Computed values

formula, symmetry, system, theory, remark, surface energy [J m⁻²]
potassium niobium nitride KNbN2, I-42d, (111) slab, r2SCAN, may be polar, 1.44